DFT results

HSE06 run on NiSn4 in I4/mmm, -1.2% biaxial strain in the (001) plane finished: lowest ω_opt(Γ) (< 0 if imaginary) = 32.94 cm⁻¹
HSE06 run on Mg2Cd2HgTe5 in R3m finished: lattice parameter a = 4.619 Å, cell length c = 56.35 Å, density = 5.321 g/cc, average nearest-neighbor distance = 2.817 Å, shortest center-to-vertex distance in the Cd coordination polyhedron = 2.834 Å, longest Cd bond length in the first coordination shell = 2.849 Å
LDA run on AgCuGeTe₄Zn in I4̄, #82 (remark: doubtful: it includes the strain energy of another functional's geometry) finished: ΔEf = 0.04 eV/atom
r2SCAN+SOC run on Ag₃GeZr₂ in Pmm2, #25 finished: average volume per atom = 18.5 A^3/atom